Within r²SCAN molecular dynamics, one impact of a neutral 4 eV Xe atom on clean Pt(111) (45° off-normal incidence, aimed along a line 1.17 Å from one top-layer Pt atom and 1.94 Å from another, substrate temperature 0 K, depths relative to the highest substrate atom, negative above it) (remark: one trajectory, not a mean) is found to have a projectile dNN (t = 1.3 fs) of 4.47 Å, a projectile dNN (t = 27.2 fs) of 4.04 Å, a projectile dNN (t = 53.6 fs) of 3.57 Å, a projectile dNN (t = 80.2 fs) of 3.15 Å, a projectile dNN (t = 107.7 fs) of 2.80 Å and a projectile dNN (t = 137.3 fs) of 2.35 Å.
Within r²SCAN, In2O3:Tl (Ia-3, [Tl] = 9.5×10²⁰ cm⁻³, 3.12% of In sites) (neutral dopant in a periodic supercell, site coordinated by 6 O, undoped r2SCAN lattice parameters, site symmetry 2, without SOC) (remark: not checked against measurements; another form is close in energy, and other methods may prefer it; other states lie between the host-like edges) is found to have a calculated E_LUMO − E_HOMO of the doped cell over the sampled k-points of 1.515 eV.
Within HISS, near-interfacial V_O defect containing 2 added H atoms, a-Al2O3 on a-SiO2 (z = 2.1 Å into amorphous Al2O3, with z = 0 at interface 1) (remark: one site in one model; the same calculation in HSE06 missed its lab check) is found to have a (+2/0) charge transition level above the VBM of amorphous Al2O3 of 3.78 eV.
The reaction [C4H10N]H* + Hf(NMe2)4 → [C4H10N]Hf(NMe2)3* + HNMe2 (Hf(NMe2)4 = tetrakis(dimethylamido)hafnium) at a full inhibitor layer of butylamine (bound by BuNH2 → C4H11N*; 1.7 per nm²) on a-Si3N4 slab terminated by NH2 (4.3 nm⁻²) and NH (4.3 nm⁻²) (lateral cell area: 1.16 nm²) was studied in r²SCAN+rVV10 (remark: not checked against measurements; its edge-sharing tetrahedra may be unusually reactive; one patch of a glass that a learned potential made; other bonds change too; the slab has a lower form), where its energy of the adsorbed products relative to the separated reactants equals -1.39 eV and its ΔEr for non-interacting reactants going to non-interacting products equals -0.96 eV.
gaseous BCl2(NMe3) (name: dichloro(trimethylamine)boron) was studied in B2GP-PLYP-D3(BJ)//ωB97X-D3(BJ) (remark: not checked against measurements), where its first vertical ionization energy equals 6.29 eV, its adiabatic ionisation energy equals 5.09 eV, its adiabatic electron affinity EA_ad (anion fragments into a weakly bound complex) equals -0.02 eV and its VDE (fragmented anion, loosely held together) equals 2.20 eV.
Within r²SCAN + spin-orbit coupling + Boltzmann transport with a constant relaxation time, Al3La2Ge4 in Cmce, #64 (relaxed using the r2SCAN functional, a the shortest axis and b the longest) (remark: the same calculation in r2SCAN missed its lab check on Hall coefficients for a constant mean free path; the mean Hall coefficient's sign depends on the scattering that is assumed; so anisotropic that a polycrystal's value can lie far from the mean) is found to have a weak-field ordinary Hall coefficient at 295 K with the magnetic field along the a axis of -0.367 ×10⁻¹⁰ m³/C, an ordinary Hall effect (OHE) coefficient in a weak b-axis magnetic field at 295 K (negative for electrons) of 5.18 ×10⁻¹⁰ m³/C, an ordinary weak-field Hall coefficient at 295 K with the field along the c axis (negative for electron-like carriers) of -2.52 ×10⁻¹⁰ m³/C and a direction-averaged ordinary low-field Hall coefficient RH at 295 K (negative for electrons) of 0.767 ×10⁻¹⁰ m³/C.
Within PBEsol ΔSCF on r²SCAN+rVV10 geometries, a C atom (in CH3In; bonded to 3 H and In) of reacted InMe3 (split into CH3In (on Si) and 2 × CH3 (on Si)) on Si(100)-(2×1), with one H on each dimer atom (coverage 0.85 per nm²) (remark: its lab check passed, but had no case like this; other products may be lower) is found to have an EB(C 1s) (adsorbate-free surface E_vac = 0, calibrated to one experimental line) of 288.37 eV.
A surface Cu atom (bonded to 2 Cl and 8 Cu; 1.7 Å below the surface's top heavy atom; one of 16 alike) of Cu(100), with half a layer of Cl in fourfold hollows (c(2×2)) was studied in r²SCAN on r²SCAN+rVV10 geometries, where its ground-state partial charge on Cu from Bader analysis equals 0.25 e and its final-state Bader charge of Cu, including the core-hole charge equals 0.76 e.
Within HSE06 on r²SCAN geometries, an In atom (bonded to 5 O and 1 H; to 6 O without the defect; 2.37 Å from the defect) at an O vacancy holding one H (charge -1; as H on metal; the missing O was bonded to 3 In and 1 Ga; nearest metals Ga at 1.4 Å, In at 2.0 Å, In at 2.5 Å, In at 3.6 Å and Ga at 3.9 Å) in amorphous 3:1:1 indium-gallium-zinc oxide (remark: such values missed their lab check, which had only other elements; a learned potential made the glass; metals trap two of the electrons, and in HSE06 such forms are almost never as stable as charge +1) is found to have a ¹¹⁵In NQCC (C_Q) of -239 MHz.
Within optB88-vdW//rev-vdW-DF2, the reaction Ru(cymene)(tmm)(g) + 14 (CH3)2NNH2(g) → Ru(s) + 14 CH3NCH2(g) + 14 HCN(g) + 24 H2(g) (cymene: p-cymene, tmm: trimethylenemethane) (remark: this method missed its lab check, putting depositions too far uphill) is found to have a reaction energy (electronic) of 24.44 eV, a Gibbs reaction energy at 200 °C, all gases at 1 bar each of -8.20 eV, a Gibbs reaction energy at 300 °C, all gases at 1 bar each of -13.55 eV and a Gibbs reaction energy at 400 °C, all gases at 1 bar each of -18.98 eV.
Within B3LYP-D4/C-PCM, Si–O bond cleavage in Si(OSiH3)(OH)F-OSiH3 (a cluster model of SiO2) by H3PO4 in aqueous solution (explicit solvation by 3 further H2O, 1 mol dm⁻³ etchant, by an associative mechanism) (remark: this method missed its lab check) is found to have a Gibbs free energy rise ΔG (25 °C, between the two barrier-defining points of ωB97M-V) of 52.4 kJ/mol.
Within r²SCAN, an unsupported Ø 0.78 nm nanowire with [110] axial orientation, made of ruthenium monosilicide in Pm-3m, #221 (Ru8Si8 per period, 16 atoms in total) (remark: magnetic here, unlike the bulk, perhaps spuriously) is found to have an average change in bond distances from the unrelaxed bulk cut to the optimized geometry of -2.2 % and a largest center-to-center distance between atoms across the nanowire of 6.6 Å.